According to hybrid DFT (HSE06), a niobium interstitial defect ($\mathrm{Nb_{i}}$) in silicon (charge +2, spin 3/2, about Td symmetry, nucleus: Nb with 10 Si at 2.49 to 2.79 Å, part of the defect and with the most spin) (remark: transition-metal guests' couplings missed their lab check; sensitive to the k-mesh; much of the isotropic part may be the PAW potential's error; the PAW potential put a test molecule's isotropic part far off; the orbital term is left out, and may be large) has a smallest-magnitude ⁹³Nb A-tensor eigenvalue of -74.4 MHz, a ⁹³Nb principal hyperfine coupling constant of intermediate magnitude of -74.4 MHz, a largest-magnitude principal value of the ⁹³Nb hyperfine tensor of -74.4 MHz and a core-polarisation contribution to A$_{iso}$(⁹³Nb) of -19.1 MHz.